Computed values

- thermal ALD of TiSi2 on Si-terminated C54-TiSi2(111) from Ti(CH3)2Cp2, then SiHCl3, then H2, doses: 10 Pa for 2 s then 100 Pa for 10 s then 100 Pa for 10 s, with 5 s purges: a mean-field microkinetic model on r2SCAN+rVV10//rev-vdW-DF2 (worse than guessing on published processes) (remark: this model missed its lab check; the model has no sink for the precursor's carbon, so any that stays limits growth; saturation is unsure, as dense layers rebuild the surface; etching, with solid SiC favoured; that may be false, as this functional puts deposition too far uphill; the amount may depend on the film's assumed reach) net Si GPC at 400 °C -10 atoms/nm², net Ti GPC at 400 °C -5.0 atoms/nm²
- thermally activated (plasma-free) ALD of WSi2 on tetragonal WSi2(112) with Si termination, half-cycles in the order WCl6, SiH3Cl, doses: 10 Pa for 2 s then 100 Pa for 10 s, with 5 s purges: a mean-field microkinetic model on rev-vdW-DF2 (worse than guessing on published processes) (remark: this model missed its lab check; some by-products' volatility is assumed; whether it grows is reversed if a metal atom can join or leave the film with one halogen; saturation is unsure, as dense layers rebuild the surface; no growth of WSi2, with solid WCl2 favoured; that may be false, as this functional puts deposition too far uphill) net Si GPC at 100 °C 0.00 atoms/nm², net W GPC at 100 °C 0.00 atoms/nm²
- thermal-mode ALD of TaSi2, step 1 TaBr5, step 2 SiH2Cl2, on the Si-terminated TaSi2(10-12) growth surface, doses: 10 Pa for 2 s then 100 Pa for 10 s, with 5 s purges: a mean-field microkinetic model on rev-vdW-DF2 (worse than guessing on published processes) (remark: this model missed its lab check; some by-products' volatility is assumed; no growth of TaSi2; that may be false, as this functional puts deposition too far uphill; not yet steady) net Si GPC at 100 °C 0.00 atoms/nm², net Ta GPC at 100 °C 0.00 atoms/nm²